Formula & Symmetry & Theory & Result \\
\hline
CeCuOS & P4/nmm & DFT (r2SCAN) & mean atoms-in-molecules (AIM) charge on Ce 2.02 e; mean atoms-in-molecules (AIM) charge on Cu 0.43 e; mean atoms-in-molecules (AIM) charge on O -1.31 e; mean atoms-in-molecules (AIM) charge on S -1.14 e \\
Co$_{5}$Pd & Cmmm & DFT (r2SCAN) & average interband ε₂ between 800 and 2500 nm 38 \\
Y$_{4}$O & Pm-3m & DFT (r2SCAN) & electron occupation of the 4d subshell per yttrium atom 2.0; mean energy of the filled yttrium 4d states measured from the Fermi level -1.11 eV; electron occupation of the 2p subshell per oxygen atom 4.9; mean energy of the filled oxygen 2p states measured from the Fermi level -5.36 eV \\
Mg$_{14}$NiCoO$_{16}$ & Pmmm & r²SCAN+U & hole effective mass along a 5.1 m₀; hole effective mass along b 10 m₀ \\
C$_{13}$H$_{16}$N$_{2}$O$_{4}$ & P-1 & r²SCAN+rVV10 & heat of formation -0.24 eV atom⁻¹ \\
MnScCl$_{6}$ & C2 & r²SCAN+U+rVV10 & in-plane hole effective mass m*$_{h}$,∥ 3.4 m₀; hole DOS effective mass 2.1 m₀; effective valence band density of states (300 K) 7.7e+19 cm⁻³; energy offset ΔE to the next same-spin valence band 0.82 eV; energy distance to the opposite-spin VBM 0.90 eV \\
Sc$_{3}$RuAl$_{3}$Sn$_{2}$ & P-62m & DFT (r2SCAN) & mean atoms-in-molecules (AIM) charge on Sc 1.52 e; mean atoms-in-molecules (AIM) charge on Ru -3.89 e; mean atoms-in-molecules (AIM) charge on Al 1.23 e; mean atoms-in-molecules (AIM) charge on Sn -2.17 e \\
HfWMn$_{2}$ & P4/mmm & DFT (r2SCAN) & electron occupation of the 5d subshell per hafnium atom 3.2; mean energy of the filled hafnium 5d states measured from the Fermi level -2.53 eV; electron occupation of the 5d subshell per tungsten atom 4.9; mean energy of the filled tungsten 5d states measured from the Fermi level -3.29 eV; electron occupation of the 3d subshell per manganese atom 6.0; mean energy of the filled manganese 3d states measured from the Fermi level -1.93 eV \\